First-principles data

copper aluminium disulphide [P42/m, No. 84]
functional: DFT-r2SCAN
mean electronic relative permittivity: 4.149
long-wavelength refractive index (mean over directions): 2.037
birefringence (extraordinary less ordinary index): 0.099
experimental value: CuAlS2 (chalcopyrite, I-42d): refractive index = 2.4

H4SnNI3 [R3]
functional: GAM
remark: doubtful
mean electronic relative permittivity: 4.011
long-wavelength refractive index (mean over directions): 2.003